Relaxed structures from a DFT study of interstitial Mg at the perfect screw dislocation in BN (F-43m)

They can include metastable forms and reference structures, such as a clean host or a free molecule. Learned potentials proposed many of the starting structures, and made any amorphous part.

The defect in the dipole's cell (B288MgN288, charge -2), relaxed in r2SCAN:
577
Lattice="13.5706 -12.5353 1.2763 13.1723 12.5353 -1.2763 0 0 10.2107" pbc="T T T"
N 7.912 5.957 -0.555
N 16.788 6.038 -0.362
B 9.398 6.48 -0.436
B 18.268 6.564 -0.437
N 9.412 8.023 -0.391
N 10.887 3.88 -0.343
N 15.321 3.937 -0.286
B 12.362 4.418 -0.306
B 16.794 4.475 -0.343
N 12.358 5.98 -0.32
B 13.829 6.522 -0.303
N 13.824 8.086 -0.271
B 10.875 8.57 -0.297
B 15.288 8.627 -0.271
N 13.873 1.828 -0.176
B 15.335 2.369 -0.218
N 10.885 10.128 -0.201
N 15.271 10.194 -0.19
B 12.319 10.679 -0.14
B 9.503 0.195 -0.001
B 25.092 0.226 0.033
B 2.739 0.292 0.031
N 8.147 -0.383 0.232
B 7.046 0.391 0.247
N 2.706 1.858 0.172
B 4.157 2.406 0.255
N 4.16 3.956 0.343
B 8.079 -1.855 0.47
N 7.131 1.863 0.517
B 22.035 2.33 0.483
N 22.017 3.904 0.515
B 5.642 4.477 0.467
B 20.027 -3.972 0.62
B 7.162 6.493 0.667
B 6.574 -3.892 0.762
N 20.165 -2.535 0.826
N 6.57 -2.329 0.811
N 20.527 1.877 0.769
B 8.656 2.324 0.805
N 8.652 3.878 0.787
B 19.017 4.478 0.803
N 19.014 6.038 0.791
N 5.089 -4.409 0.864
N 17.537 3.956 0.915
B 10.141 4.4 0.884
N 10.141 5.953 0.878
B 11.616 6.494 0.944
B 16.045 6.549 0.939
B 21.573 -1.981 1.002
B 17.547 2.391 0.985
N 13.107 3.906 0.995
B 14.578 4.446 0.984
N 14.572 6.011 0.967
N 11.618 8.051 0.981
N 16.038 8.115 0.968
B 13.079 8.598 1.024
B 3.551 -1.799 1.089
N 21.539 -0.41 1.11
B 20.465 0.438 1.141
N 11.659 1.797 1.07
N 16.084 1.852 1.07
B 13.122 2.339 1.065
N 13.069 10.162 1.107
B 14.514 10.71 1.135
N 19.108 -0.21 1.223
B 11.711 0.224 1.247
B 16.121 0.28 1.198
N 10.282 -0.318 1.326
N 14.668 -0.259 1.256
N 25.857 -0.288 1.267
N 3.497 -0.227 1.259
B 22.902 0.182 1.298
B 0.545 0.26 1.306
B 4.919 0.331 1.338
N 13.25 -2.37 1.439
B 14.72 -1.827 1.387
N 11.865 -10.733 1.485
B 13.316 -10.191 1.48
B 13.266 -3.932 1.529
N 17.734 -2.342 1.511
B 10.29 -1.877 1.509
N 4.905 1.884 1.53
N 13.301 -8.624 1.556
B 14.769 -8.084 1.558
N 14.764 -6.522 1.579
B 11.798 -6.03 1.625
B 16.243 -5.982 1.601
N 11.793 -4.47 1.591
N 16.238 -4.425 1.568
B 17.73 -3.9 1.609
N 22.81 1.775 1.612
B 10.326 -8.12 1.689
N 10.32 -6.557 1.705
N 8.83 -2.415 1.69
B 19.239 -1.929 1.71
B 6.366 2.412 1.717
N 19.224 -6.519 1.774
B 8.825 -3.947 1.765
N 6.393 3.94 1.797
B 7.33 -5.995 1.945
B 21.258 4.438 1.875
N 20.754 -4.53 1.982
N 7.328 -4.436 1.953
N 19.761 3.954 2.038
B 7.898 4.423 1.984
N 7.905 5.962 2.001
B 22.24 -3.999 2.141
B 19.746 2.414 2.113
B 9.396 6.478 2.12
B 18.268 6.561 2.113
B 4.338 -3.889 2.2
B 5.783 -1.787 2.25
N 9.427 1.774 2.23
N 10.887 3.878 2.211
B 12.363 4.417 2.247
B 16.793 4.472 2.206
N 12.359 5.979 2.233
N 16.788 6.036 2.187
B 13.83 6.521 2.249
N 9.403 8.019 2.159
N 22.282 -2.454 2.253
N 4.319 -2.318 2.282
N 18.284 1.876 2.262
B 10.9 2.312 2.28
B 15.334 2.366 2.332
N 15.32 3.935 2.262
N 13.826 8.085 2.281
B 10.871 8.568 2.256
B 15.289 8.627 2.281
B 23.709 -1.891 2.373
B 18.303 0.3 2.441
N 13.87 1.825 2.371
N 10.874 10.124 2.35
N 15.273 10.194 2.362
B 12.314 10.678 2.414
N 1.304 -0.257 2.54
N 23.672 -0.328 2.525
N 5.694 -0.199 2.537
N 16.863 -0.238 2.508
B 13.909 0.254 2.499
N 12.462 -0.289 2.554
B 9.502 0.194 2.551
B 25.09 0.224 2.589
B 2.739 0.292 2.584
N 14.075 -10.707 2.715
B 15.525 -10.161 2.748
N 15.458 -2.346 2.704
B 12.49 -1.856 2.691
B 16.934 -1.811 2.69
N 2.706 1.858 2.726
B 11.095 -10.221 2.836
N 15.515 -8.599 2.826
N 14.007 -4.449 2.818
B 15.483 -3.908 2.803
N 11.035 -2.398 2.783
N 8.146 -0.384 2.784
B 7.045 0.391 2.8
B 4.157 2.406 2.809
N 11.077 -8.645 2.909
B 12.549 -8.113 2.864
B 16.985 -8.058 2.881
N 12.542 -6.548 2.882
N 16.984 -6.505 2.907
B 14.017 -6.01 2.853
B 11.044 -3.955 2.877
N 4.16 3.957 2.897
B 9.571 -6.033 3.026
B 18.472 -5.981 2.992
N 9.57 -4.481 2.998
N 18.47 -4.431 2.973
B 8.078 -1.856 3.022
B 5.642 4.48 3.022
B 19.976 -3.936 3.144
N 19.963 -2.371 3.142
N 7.131 1.863 3.071
B 22.017 2.323 3.054
N 22.011 3.895 3.069
N 8.083 -6.535 3.154
B 7.143 6.528 3.205
B 6.574 -3.894 3.314
N 20.506 1.867 3.32
N 8.651 3.88 3.339
N 19.013 6.039 3.34
N 5.089 -4.411 3.414
N 6.57 -2.33 3.363
B 8.656 2.325 3.358
B 10.141 4.402 3.437
B 19.012 4.482 3.36
N 10.14 5.955 3.428
B 21.473 -1.877 3.457
B 17.532 2.404 3.541
N 13.107 3.905 3.546
N 17.53 3.964 3.462
B 14.578 4.446 3.535
N 14.573 6.011 3.518
B 11.616 6.494 3.495
B 16.045 6.55 3.49
N 11.618 8.051 3.53
N 16.038 8.115 3.519
B 3.552 -1.799 3.641
B 20.41 0.38 3.61
N 11.658 1.796 3.621
N 16.068 1.858 3.617
B 13.121 2.338 3.616
B 13.079 8.598 3.575
N 21.518 -0.394 3.654
B 16.092 0.283 3.749
N 13.07 10.162 3.657
B 14.515 10.71 3.686
N 14.64 -0.259 3.798
N 25.855 -0.291 3.819
N 3.497 -0.227 3.812
N 19.046 -0.202 3.781
B 11.709 0.223 3.796
B 14.675 -1.831 3.932
N 10.28 -0.319 3.877
B 22.868 0.19 3.875
B 0.543 0.258 3.859
B 4.919 0.332 3.891
N 11.863 -10.737 4.039
B 13.314 -10.194 4.034
N 13.223 -2.373 3.982
N 13.298 -8.627 4.109
B 14.766 -8.086 4.112
N 14.759 -6.525 4.133
N 11.785 -4.475 4.142
N 16.22 -4.427 4.122
B 13.252 -3.936 4.078
N 17.66 -2.327 4.053
B 10.288 -1.878 4.059
N 4.906 1.885 4.083
B 10.322 -8.127 4.244
B 11.793 -6.035 4.178
B 16.235 -5.986 4.156
B 17.703 -3.892 4.166
N 8.829 -2.416 4.241
B 19.147 -1.8 4.201
N 22.799 1.772 4.169
N 10.316 -6.561 4.257
N 19.218 -6.512 4.326
B 8.824 -3.948 4.317
B 6.367 2.415 4.27
N 6.393 3.946 4.348
B 21.249 4.441 4.432
B 7.329 -5.996 4.497
N 20.71 -4.456 4.499
N 7.328 -4.437 4.504
B 7.895 4.436 4.528
N 7.9 5.984 4.537
N 19.755 3.965 4.587
B 22.211 -3.965 4.67
N 22.208 -2.447 4.746
B 19.739 2.407 4.68
N 16.787 6.041 4.739
B 9.392 6.493 4.661
B 18.267 6.566 4.665
N 9.4 8.032 4.693
B 4.339 -3.889 4.751
N 4.319 -2.318 4.834
B 5.784 -1.786 4.802
N 9.428 1.775 4.782
N 18.257 1.91 4.802
B 10.9 2.313 4.832
N 10.887 3.88 4.762
N 15.317 3.939 4.814
B 12.363 4.418 4.799
B 16.789 4.48 4.758
N 12.359 5.98 4.784
B 13.83 6.522 4.801
N 13.826 8.085 4.833
B 10.867 8.575 4.799
B 15.289 8.627 4.833
B 23.669 -1.884 4.908
N 13.864 1.827 4.923
B 15.327 2.371 4.883
N 10.871 10.128 4.885
N 15.272 10.194 4.914
N 16.799 -0.219 5.037
B 13.896 0.255 5.049
B 18.256 0.348 4.97
B 12.311 10.679 4.958
N 1.304 -0.257 5.092
N 12.454 -0.289 5.106
N 23.671 -0.332 5.071
N 5.694 -0.198 5.09
B 9.502 0.194 5.103
B 25.082 0.219 5.141
B 2.739 0.292 5.136
N 15.384 -2.346 5.231
B 12.479 -1.857 5.243
B 16.83 -1.814 5.208
N 14.072 -10.708 5.269
B 15.524 -10.162 5.301
N 11.03 -2.399 5.337
N 8.147 -0.383 5.337
N 2.706 1.859 5.278
B 11.082 -10.225 5.393
N 15.513 -8.6 5.38
B 12.543 -8.116 5.417
B 16.983 -8.057 5.435
N 12.537 -6.552 5.434
B 14.008 -6.015 5.406
N 13.991 -4.455 5.369
B 11.04 -3.956 5.43
B 15.453 -3.911 5.351
B 7.046 0.393 5.352
B 4.157 2.408 5.361
N 4.161 3.96 5.449
N 11.072 -8.649 5.463
N 16.979 -6.504 5.46
B 18.465 -5.97 5.545
N 18.447 -4.419 5.516
B 9.568 -6.033 5.579
N 9.568 -4.481 5.55
B 8.079 -1.855 5.575
N 7.131 1.866 5.621
B 21.972 2.325 5.628
N 22.006 3.908 5.624
B 5.643 4.487 5.573
N 8.081 -6.531 5.706
B 19.933 -3.868 5.69
N 19.878 -2.315 5.658
B 7.148 6.544 5.746
B 6.574 -3.892 5.866
N 6.571 -2.329 5.915
N 20.483 1.906 5.881
B 8.655 2.329 5.907
N 8.65 3.885 5.886
B 19.01 4.498 5.909
N 19.011 6.05 5.892
N 5.089 -4.407 5.966
B 21.413 -1.835 5.954
N 17.525 3.98 6.015
B 10.14 4.407 5.986
N 10.139 5.961 5.976
B 11.614 6.498 6.045
B 16.045 6.551 6.044
N 21.521 -0.416 6.117
B 17.526 2.424 6.087
N 13.107 3.906 6.1
B 14.578 4.448 6.089
N 14.572 6.012 6.072
N 11.616 8.055 6.079
N 16.038 8.116 6.073
B 13.076 8.6 6.125
B 3.552 -1.799 6.193
N 18.901 -0.13 6.22
N 11.658 1.797 6.175
N 16.059 1.869 6.17
B 13.12 2.339 6.17
N 13.067 10.163 6.207
B 14.513 10.71 6.237
B 16.07 0.294 6.289
N 10.282 -0.318 6.432
N 14.626 -0.255 6.353
N 25.854 -0.29 6.369
N 3.497 -0.227 6.364
B 11.709 0.224 6.351
B 22.825 0.158 6.416
B 0.542 0.259 6.411
B 4.919 0.332 6.443
N 13.213 -2.373 6.541
N 17.487 -2.328 6.485
B 14.655 -1.828 6.483
B 20.355 0.366 6.473
N 11.854 -10.74 6.593
B 13.308 -10.196 6.588
B 13.247 -3.937 6.634
B 10.289 -1.877 6.615
B 18.857 -1.639 6.593
N 4.906 1.886 6.635
N 13.295 -8.628 6.662
B 14.763 -8.087 6.665
N 14.755 -6.528 6.685
B 11.791 -6.035 6.732
B 16.229 -5.985 6.709
N 11.783 -4.474 6.697
N 16.202 -4.432 6.672
B 17.667 -3.869 6.685
N 22.778 1.781 6.735
B 10.315 -8.125 6.797
N 10.315 -6.558 6.81
N 8.831 -2.414 6.795
B 6.367 2.416 6.821
N 19.221 -6.503 6.873
B 8.825 -3.945 6.87
N 6.394 3.947 6.898
B 7.329 -5.989 7.05
N 20.73 -4.452 7.043
B 21.252 4.458 6.981
N 7.329 -4.432 7.057
N 19.751 3.997 7.139
B 7.897 4.435 7.076
N 7.907 5.976 7.088
B 22.225 -3.958 7.208
B 19.761 2.454 7.191
B 9.394 6.493 7.214
B 18.268 6.567 7.22
B 4.339 -3.888 7.305
N 22.266 -2.451 7.283
N 9.428 1.776 7.334
N 10.887 3.882 7.314
B 16.791 4.481 7.313
N 12.358 5.981 7.337
N 16.787 6.042 7.295
N 9.408 8.032 7.252
N 4.319 -2.317 7.387
B 23.687 -1.884 7.445
B 5.784 -1.785 7.355
N 18.253 1.939 7.35
B 10.9 2.315 7.385
B 15.329 2.374 7.437
N 15.318 3.94 7.37
B 12.362 4.419 7.352
B 13.829 6.523 7.355
N 13.824 8.086 7.386
B 10.87 8.576 7.353
B 15.288 8.628 7.387
N 10.878 10.129 7.444
B 18.219 0.389 7.459
N 13.868 1.828 7.481
N 15.271 10.194 7.467
B 12.313 10.68 7.512
N 1.303 -0.257 7.645
N 23.678 -0.324 7.627
N 5.695 -0.198 7.642
N 16.785 -0.206 7.589
B 13.9 0.258 7.607
B 16.817 -1.803 7.733
N 12.459 -0.288 7.666
B 9.503 0.195 7.657
B 25.082 0.222 7.69
B 2.738 0.292 7.688
N 14.072 -10.707 7.821
N 15.385 -2.343 7.799
B 12.486 -1.854 7.804
N 2.706 1.859 7.83
B 11.07 -10.226 7.945
B 15.524 -10.16 7.853
N 15.515 -8.597 7.932
N 13.994 -4.452 7.925
B 15.459 -3.908 7.908
N 11.035 -2.397 7.895
N 8.148 -0.382 7.891
B 7.046 0.393 7.904
B 4.157 2.408 7.913
N 11.071 -8.645 8.015
B 12.542 -8.115 7.969
B 16.987 -8.052 7.986
N 12.538 -6.55 7.988
N 16.986 -6.496 8.01
B 14.01 -6.012 7.959
B 11.044 -3.953 7.986
N 4.161 3.959 8
B 9.571 -6.026 8.132
B 18.477 -5.954 8.09
N 9.571 -4.477 8.104
N 18.48 -4.398 8.061
B 8.08 -1.854 8.129
B 5.643 4.484 8.124
B 18.97 -1.676 8.238
B 20.444 0.461 8.158
N 7.131 1.865 8.173
B 22.008 2.356 8.158
N 22.018 3.925 8.175
N 8.083 -6.52 8.26
B 20.025 -3.899 8.294
B 7.167 6.507 8.314
B 6.575 -3.89 8.42
N 20.514 1.965 8.422
N 8.652 3.882 8.44
N 5.089 -4.407 8.521
N 20.174 -2.464 8.492
N 6.571 -2.328 8.468
B 21.543 -1.895 8.487
B 8.656 2.328 8.459
B 10.14 4.405 8.54
B 19.016 4.492 8.465
N 10.14 5.958 8.532
N 19.013 6.047 8.451
B 17.538 2.418 8.635
N 17.531 3.974 8.577
B 14.578 4.447 8.643
N 14.572 6.012 8.626
B 11.614 6.497 8.599
B 16.045 6.551 8.598
N 11.617 8.054 8.636
N 16.038 8.115 8.626
B 3.551 -1.799 8.746
N 21.537 -0.384 8.727
N 18.986 -0.116 8.699
N 11.66 1.798 8.729
N 16.073 1.866 8.731
B 13.122 2.34 8.725
N 13.107 3.907 8.654
B 13.077 8.6 8.68
B 16.09 0.295 8.842
N 13.069 10.163 8.762
B 14.513 10.71 8.791
N 14.648 -0.254 8.921
N 25.855 -0.288 8.924
N 3.497 -0.227 8.916
B 11.712 0.225 8.907
N 17.644 -2.304 9.017
N 10.284 -0.317 8.986
B 22.862 0.183 8.966
B 0.543 0.26 8.963
B 4.919 0.331 8.996
N 11.856 -10.734 9.144
B 13.31 -10.193 9.138
N 13.235 -2.37 9.106
B 14.689 -1.825 9.05
N 13.298 -8.624 9.214
B 14.767 -8.083 9.216
N 14.762 -6.521 9.237
N 16.231 -4.418 9.221
B 13.259 -3.933 9.191
B 17.723 -3.853 9.227
B 10.292 -1.876 9.17
N 4.905 1.884 9.187
B 10.323 -8.114 9.348
B 11.796 -6.029 9.285
B 16.243 -5.976 9.258
N 11.79 -4.47 9.251
N 8.832 -2.414 9.349
N 22.797 1.792 9.281
N 10.321 -6.551 9.363
N 19.226 -6.51 9.427
B 8.826 -3.944 9.424
B 6.367 2.414 9.373
N 6.394 3.941 9.453
B 21.258 4.449 9.533
B 7.33 -5.988 9.604
N 20.77 -4.52 9.63
N 7.33 -4.432 9.611
B 7.901 4.423 9.637
B 19.782 2.403 9.733
N 19.762 3.963 9.699
B 22.244 -3.975 9.782
B 4.338 -3.889 9.859
N 22.3 -2.443 9.898
N 4.319 -2.318 9.94
B 5.784 -1.786 9.908
Mg 20.158 -1.08 9.881
N 9.428 1.775 9.888
N 18.292 1.888 9.908
B 10.9 2.314 9.938
B 23.706 -1.89 10.018
B 18.283 0.345 10.002
N 1.303 -0.256 10.198
N 12.466 -0.287 10.22
N 23.677 -0.32 10.185
N 5.694 -0.199 10.195
N 16.872 -0.224 10.158
B 13.911 0.257 10.164
B 16.974 -1.786 10.283
N 14.074 -10.706 10.373
B 15.525 -10.16 10.405
N 11.039 -2.396 10.448
N 15.48 -2.338 10.361
B 12.495 -1.854 10.359
B 11.087 -10.218 10.494
N 15.516 -8.597 10.484
B 12.549 -8.11 10.521
B 16.987 -8.055 10.538
N 12.545 -6.545 10.54
B 14.02 -6.007 10.511
N 14.013 -4.444 10.477
B 11.047 -3.952 10.538
B 15.495 -3.901 10.46
N 11.078 -8.64 10.567
N 16.988 -6.5 10.563
B 18.478 -5.967 10.642
N 18.49 -4.417 10.624
B 9.573 -6.028 10.685
N 9.572 -4.478 10.657
N 8.084 -6.526 10.814
